Task: estimate the PBEsol result for LuRu3B2 (P6/mmm, No. 191) (remark: not checked against measurements; the lattice has imaginary phonons at 295 K in one or more functionals).
Answer: ballistic conductance per unit area across the (0001) plane 0.777 ×10¹⁵ S/m², ballistic conductance per unit area across the (10-10) plane 0.577 ×10¹⁵ S/m², ballistic conductance per unit area across the (11-20) plane 0.576 ×10¹⁵ S/m², ballistic conductance per unit area across the (10-11) plane 0.743 ×10¹⁵ S/m² and direction-averaged specific Sharvin conductance 0.669 ×10¹⁵ S/m²

Q: What does HSE06 on r2SCAN+rVV10 geometries give for wurtzite GaN with Sc on 50% of the cation sites ((0001) film at +2% biaxial strain, one quasi-random Ga24Sc24N48 cell) (remark: this method missed its lab check)?
A: The theoretical band gap E_g (counting any defect levels) is 3.43 eV.

Q: What does r2SCAN give for the Σ31 (7-32)[11-2] symmetric tilt grain boundary in bcc Nb (remark: not checked against measurements)?
A: The W_sep referenced to bulk-cut surfaces after relaxation is 3.99 J/m^2 and the ideal work of cleavage of the bulk crystal on the GB planes is 5.03 J/m^2.

Task: estimate the PBE0-D3(BJ) on r2SCAN+rVV10 geometries result for one CH4 molecule in a-SiN:H ([H] = 20 at.%, cell composition Si44N62H26) (bottleneck of the migration path in one cell (ring of 9 Si, 9 N), centred 1.72 Å from the nearest unperturbed host atom, with a shortest contact of 1.74 Å between H and H) (remark: not checked against measurements; the glass is a bond-switching model).
Answer: gas permeation barrier, taken as the maximum insertion energy along the easiest path through the glass with respect to the free gas 1.50 eV and migration energy E_m (deepest site to the peak of the lowest-barrier path across the glass) 1.93 eV

Q: What does r2SCAN give for Cu diffusion by exchange with a vacancy in zirconium(IV) carbide (Fm-3m, No. 225) (occupying the C lattice site, associated with a missing C atom)?
A: The Bader charge on Cu at the saddle point is -0.81 e, the local magnetic moment on Cu in the transition state is 0.0 μ_B, the relaxation volume at the saddle point is 16.7 Å3, the shortest Cu–C separation in the transition-state geometry is 2.07 Å and the shortest Cu–Zr separation in the transition-state geometry is 2.47 Å.

Q: What does rev-vdW-DF2 give for aluminium diboride (P6/mmm, No. 191)?
A: The maximum phonon frequency without LO-TO splitting is 985 cm^-1, the E_ZPE is 0.091 eV/atom and the molar vibrational entropy at 298 K (per mole of formula units) is 38.2 J/(mol K).

Task: estimate the PBE0-D3(BJ) result for the gas-phase reaction AlHMe2 → AlMe + CH4 (remark: not checked against measurements).
Answer: ΔH^‡(298 K), single step 293.9 kJ/mol and ΔS‡ (298 K, 1 bar), one step -1 J/(mol K)

Task: estimate the DLPNO-CCSD(T)/CBS//B3LYP-D4 plus ωB97M-V/SMD solvation with no outer waters and a literature proton hydration energy result for [TaCl2(OH)4]⁻ = [TaOCl2(OH)3]²⁻ + H⁺ (aqueous) (remark: the same calculation in ωB97M-V/SMD missed its lab check; the method's mean absolute error on like measurements is 4.4 log units).
Answer: ionisation constant pKa at 25 °C 3.7

Task: estimate the r2SCAN result for Cl trapped at a vacancy of Al in OsAl (Pm-3m) (Cl next to 4 Al and 3 Os, one Os atom moved from its own site to a site of Al, including the vacancy's formation, Cl taken from HCl with release of H2, removed Al referred to the pure element) (remark: not checked against measurements).
Answer: E_sol (no ZPE) 5.61 eV and zero-point-corrected energy of solution ΔE_sol 5.60 eV

Q: What does r2SCAN give for an O atom (bonded to 3 Ga at 1.80 to 1.97 Å) in amorphous InGaZnO4 quenched at 3 K/ps (pristine structure from quench run 1) (remark: such values missed their lab check; a learned potential made the glass)?
A: The ¹⁷O C_Q is 4.88 MHz and the quadrupolar asymmetry is 0.53.

Q: What does r2SCAN-D4//ωB97X-D3(BJ) give for gaseous BH2I (name: iodoborane)?
A: The adiabatic ionization energy is 9.73 eV.

Task: estimate the HSE06 (relaxed in HSE06) result for H_O in a-GaZnO (Ga:Zn = 2:1) (averaged across sites) (remark: a learned potential made the glass; not checked against measurements; the RPA puts such levels lower in energy; some of its traps are shallow in r2SCAN, and may ionise in a larger cell).
Answer: (+/-) thermodynamic transition level below the conduction band edge -0.19 eV and E_c − E(+1/-1), both charge states taken after any downhill hop -0.25 eV

Q: What does r2SCAN+rVV10 give for wurtzite AlN containing 8.33 at.% boron relative to total cations ((0001) film, equibiaxial strain +2%, one SQS realization, cell contents Al44B4N48)?
A: The effective number of nearest neighbors of Al is 4.0, the average bond length l_av of Al is 1.902 Å, the effective number of nearest neighbors of B is 3.9, the average bond length l_av of B is 1.674 Å, the effective number of nearest neighbors of N is 3.8 and the average bond length l_av of N is 1.869 Å.

Q: What does PBE0-D3(BJ)/SMD//B3LYP-D4 give for the aqueous cleavage of the Ta-O bond of TaO(OH)2-OTaO(OH)2 (a cluster model of Ta2O5) by HF with H3O⁺ (3 further explicit waters, etchant at 1 mol/L, its parts already together, a path on which the metal first binds the new group) (remark: this method missed its lab check; includes the metal's uptake of water; the metal may hold too few waters; forms with a further bridge, which can be much lower, were left out)?
A: The G(product complex) − G(separated reactants) at 25 °C is -71.8 kJ/mol.

Q: What does ωB97X-D3(BJ) give for the gas-phase reaction WCl5 + Si(OH)2(OSiH3)2 → W(OSi(OH)(OSiH3)2)Cl4 + HCl (second reactant: a molecular model of a geminal silanol; surface modeled: silica)?
A: The length of the newly formed W–O bond in the first product is 1.79 Å, the MBO(W–O) for the new bond in the first product is 1.29, the Hirshfeld stockholder charge on the first product's tungsten atom is 0.61 e, the new H–Cl bond length in the second product is 1.28 Å and the H–Cl Mayer bond order in the second product (new bond) is 0.99.

Task: estimate the HSE06-D3(BJ)//r2SCAN+rVV10 result for the ligand transfer F* + SnCl4 → Cl* + SnFCl3, which hands Cl to a top Al atom (originally bonded to 5 F) on α-AlF3(01-12) at its fivefold site (1.92 nm² cell) (remark: not checked against measurements; the ligand ends on another atom).
Answer: net reaction energy including product desorption, relative to the separated reactants 0.68 eV

Q: What does LC-ωPBE-D3(BJ)/SMD//B3LYP-D4 with no outer waters give for the aqueous conversion of [Sc(H2O)7]³⁺ (capped octahedral, singlet) to [Sc(H2O)6]³⁺ (octahedral, singlet) (balanced by liquid water) (remark: not checked against measurements)?
A: The standard-state Gibbs free energy change (25 °C) is -10.1 kJ/mol.

Q: What does CCSD(T)-corrected RPA+rSE//r2SCAN+rVV10 give for HfCl4 adsorbed on α-quartz SiO2(10-10) with 7.6 vicinal silanols per nm² (coverage 0.76 × 10¹⁴ cm⁻², molecular state) (remark: not checked against measurements)?
A: The ΔE_ads (negative means binding) is -0.95 eV.

Task: estimate the RPBE//r2SCAN+rVV10 result for the etch reaction ZnCl2(s) + PMe3(g) → ZnCl2(PMe3)(g) of ZnCl2 in its bulk form (Pna21) (remark: only r2SCAN+rVV10 has a lab check's verdict).
Answer: overall reaction energy per removed atom -0.29 eV

Task: estimate the rev-vdW-DF2 result for the dissociation of adsorbed CNH into adsorbed CN and H on Cu(111).
Answer: N-H bond length in the transition state (breaking bond) 1.38 Å, magnitude of the TS imaginary frequency with the slab atoms held fixed 1252 cm^-1, net charge on the adsorbate at the saddle point (Bader partitioning) -0.51 e and ΔE_ZPE‡ for the forward reaction -0.16 eV

Q: What does transition-state theory on optB88-vdW//r2SCAN+rVV10 give for MoO2Cl2 adsorbed on a full inhibitor layer of pivalic acid (bound by tBuCOOH + OH* → C5H9O2* + H2O; 3.6 per nm²) on amorphous Al2O3 with 7.2 OH per nm² (1.11 nm² cell, gas at 10 Pa) (remark: not checked against measurements; one patch of a glass that a learned potential made; the slab has a lower form; with estimated vibrations)?
A: The log10(equilibrium coverage) of the molecularly adsorbed species at 400 °C, as a fraction of sites and with reactions neglected is -10.3.

Task: estimate the r2SCAN result for the Lomer edge dislocation in SiC (F-43m) (Burgers vector 1/2⟨110⟩, line along ⟨110⟩, glide plane (001), core structure: 5/7 ring, dipole array with cores 15 Å apart) (remark: not checked against measurements; the crystal between the cell's cores is strongly sheared).
Answer: θ_min at the Si core 97 degrees, θ_max at the Si core 129 degrees, min. ΔV_Voronoi/V_bulk, Si core -11.1 % and upper limit of the per-atom Voronoi volume change with respect to the perfect crystal, Si core 32.7 %

Q: What does PBEsol give for Ca-doped polar orthorhombic HfO2 (Pca2₁) with Ca on 3.12% of cation sites and charge-compensating vacancies on 1.56% of O sites ((001) film, biaxial strain ε = -2%, one Hf31CaO63 quasirandom cell, lowest-lying unconstrained +P to −P path found, 32 f.u.) (remark: not checked against measurements)?
A: The transition-state energy for polarization switching, relative to the initial polar state is 28.6 meV per formula unit.

Q: What does r2SCAN+rVV10 give for the reaction O-H* + WF6 → O-WF5* + HF on TiN(111), with a full layer of O in the places of the next N, and H on one O in three (0.93 nm² cell)?
A: The atoms-in-molecules (AIM) charge of the reacting H atom at the transition state is 0.73 e, the atoms-in-molecules (AIM) charge of the reacting W atom at the transition state is 3.14 e and the atoms-in-molecules (AIM) charge of the reacting F atom at the transition state is -0.75 e.